Calculated properties

crystal  system  functional  remark  O–H bond length [Å]  minimum bond distance r_min(O–Zn) [Å]  max. O-Zn bond distance [Å]  H···O distance of the donated hydrogen bond [Å]
hydroxyl-terminated wurtzite ZnO(0001) with bridging OH at a surface density of 5.6 nm⁻²  surface O atom (bonded to H and 2 Zn; donating an H bond to O; 0.2 Å above the adsorbate-free surface's top heavy atom; one of 2 alike) beside the adsorbed product of the step O-InMe(dmp)* + H2O → O-In(OH)(dmp)* + CH4 (earlier: InMe2(dmp) binds at O-H and loses Me as CH4; dmp = 3-dimethylaminopropyl), surface concentration Γ = 0.92 nm⁻²  r2SCAN+rVV10  the slab has an unscreened polarization field; the product may have lower forms  0.97  2.03  2.06  2.25